Simulation summary

Task: estimate the DFT (r2SCAN) result for trigonal NbTi₃Sb₂P₂ [P3m1, No. 156] (uniaxial strain ε = +1.5% along [0001]).
Answer: strain averaged over the two transverse directions -0.505 %

Task: estimate the DFT (r2SCAN) result for rhombohedral BaPtZnIn [R3m, No. 160] (uniaxial strain ε = +1.5% along [0001]).
Answer: strain averaged over the two transverse directions -0.281 %

Task: estimate the DFT (r2SCAN) result for rhombohedral ordered Hg₀.₂Zn₀.₈S₀.₂Te₀.₈ [R3m, No. 160] (uniaxial strain ε = +1% along [11̄00]).
Answer: strain averaged over the two transverse directions -0.294 %

Task: estimate the r²SCAN+D3(BJ) result for rhombohedral Sb₂Se₂Te [R3̄m, No. 166] (uniaxial strain ε = -1% along [112̄0]).
Answer: strain averaged over the two transverse directions 0.340 %

Task: estimate the DFT (r2SCAN) result for tetragonal Rb₂TeO₂F₄ [I4/m, No. 87] (uniaxial strain ε = -1.6% along [001]).
Answer: strain averaged over the two transverse directions 0.415 %

Q: What does r²SCAN+D3(BJ) give for trigonal TiPt₂Se₄Te₂ [P3̄m1, No. 164] (uniaxial strain ε = -2% along [112̄0])?
A: The strain averaged over the two transverse directions is 0.774 %.

Q: What does r²SCAN+rVV10 give for hexagonal GST-147 (uniaxial strain ε = +2.4% along [11̄00])?
A: The strain averaged over the two transverse directions is -0.761 %.

Task: estimate the DFT (r2SCAN) result for tetragonal ordered Sn₀.₃Si₀.₇ [I4̄m2, No. 119] (uniaxial strain ε = +3% along [110]).
Answer: strain averaged over the two transverse directions -0.821 %

Task: estimate the DFT (r2SCAN) result for hexagonal TiSi₂C₃ [P6₃mc, No. 186] (uniaxial strain ε = +1% along [0001]).
Answer: strain averaged over the two transverse directions -0.160 %

Task: estimate the hybrid DFT (HSE06) result for trigonal BaMgAg₂V₂O₈ [P3̄, No. 147] (uniaxial strain ε = +0.75% along [11̄00]).
Answer: strain averaged over the two transverse directions -0.262 %

Task: estimate the hybrid DFT (HSE06) result for AgAlSe2 [P3m1] (-0.75% uniaxial strain along [1-100]).
Answer: strain averaged over the two transverse directions 0.203 %

Task: estimate the DFT (r2SCAN) result for nine-layer rhombohedral barium ruthenate (uniaxial strain ε = -2.4% along [112̄0]).
Answer: strain averaged over the two transverse directions 0.700 %

Q: What does DFT (r2SCAN) give for Zn2SSe [P3m1] (+1.5% uniaxial strain along [0001])?
A: The strain averaged over the two transverse directions is -0.337 %.

Task: estimate the HSE06+D3 result for CdI2-type silicon disulfide (uniaxial strain ε = -1% along [112̄0]).
Answer: strain averaged over the two transverse directions 0.159 %

Q: What does DFT (r2SCAN) give for rhombohedral ordered MgHf₀.₅Ti₀.₅O₃ [R3, No. 146] (uniaxial strain ε = -0.75% along [0001])?
A: The strain averaged over the two transverse directions is 0.175 %.

Task: estimate the r²SCAN+D3(BJ) result for 2H-TaSe2 [P63/mmc] (-1.6% uniaxial strain along [1-100]).
Answer: strain averaged over the two transverse directions 0.357 %

Q: What does hybrid DFT (HSE06) give for rhombohedral LiCa₂AgBr₆ [R3, No. 146] (uniaxial strain ε = +3% along [11̄00])?
A: The strain averaged over the two transverse directions is -1.051 %.

Q: What does DFT (r2SCAN) give for La2W4SiGe3C2 [I4mm] (+0.8% uniaxial strain along [110])?
A: The strain averaged over the two transverse directions is -0.150 %.

Task: estimate the hybrid DFT (HSE06) result for trigonal Hg₂Zn₄S₃Se₃ [P3m1, No. 156] (uniaxial strain ε = -1% along [0001]).
Answer: strain averaged over the two transverse directions 0.283 %

Task: estimate the DFT (r2SCAN) result for tetragonal ordered Mg₀.₅Zn₀.₅O [P4/mmm, No. 123] (uniaxial strain ε = +0.5% along [110]).
Answer: strain averaged over the two transverse directions -0.152 %

Task: estimate the r²SCAN+D3(BJ) result for hexagonal ordered W₀.₂₅Mo₀.₇₅Se₂ [P6̄m2, No. 187] (uniaxial strain ε = +0.75% along [112̄0]).
Answer: strain averaged over the two transverse directions -0.149 %

Q: What does r²SCAN+rVV10 give for hexagonal BP (boron phosphide) [P6̄m2, No. 187] (uniaxial strain ε = -3% along [11̄00])?
A: The strain averaged over the two transverse directions is 0.363 %.

Task: estimate the DFT (r2SCAN) result for tetragonal Hf₂Ge [I4/mcm, No. 140] (uniaxial strain ε = +1% along [110]).
Answer: strain averaged over the two transverse directions -0.228 %

Task: estimate the hybrid DFT (HSE06) result for Ga4Al3PAs6 [R3m] (+3% uniaxial strain along [0001]).
Answer: strain averaged over the two transverse directions -0.511 %

Q: What does DFT (r2SCAN) give for Be2SSe [P-4m2] (+0.8% uniaxial strain along [110])?
A: The strain averaged over the two transverse directions is -0.222 %.

Q: What does DFT-PBEsol give for rhombohedral ZnZrF₆ (zinc hexafluorozirconate) [R3̄, No. 148] (uniaxial strain ε = +1.6% along [0001])?
A: The strain averaged over the two transverse directions is -0.629 %.

Task: estimate the DFT (r2SCAN) result for tetragonal Sc₃Co₂Ga [P4/mmm, No. 123] (uniaxial strain ε = -2.4% along [001]).
Answer: strain averaged over the two transverse directions 0.735 %

Task: estimate the DFT-PBEsol result for tetragonal ZrNbSe₄ [I4̄m2, No. 119] (uniaxial strain ε = -1.5% along [001]).
Answer: strain averaged over the two transverse directions 0.087 %

Task: estimate the DFT (r2SCAN) result for delta′-niobium nitride [P6₃/mmc, No. 194] (uniaxial strain ε = -0.8% along [0001]).
Answer: strain averaged over the two transverse directions 0.158 %

Task: estimate the DFT (r2SCAN) result for rhombohedral La₄Mg₃Ga [R3̄m, No. 166] (uniaxial strain ε = +1.5% along [11̄00]).
Answer: strain averaged over the two transverse directions -0.377 %

Q: What does DFT (r2SCAN) give for rutile germania (uniaxial strain ε = -1% along [001])?
A: The strain averaged over the two transverse directions is 0.339 %.

Q: What does hybrid DFT (HSE06) give for trigonal Sr₂CN₂F₂ [P3̄m1, No. 164] (uniaxial strain ε = +1% along [11̄00])?
A: The strain averaged over the two transverse directions is -0.276 %.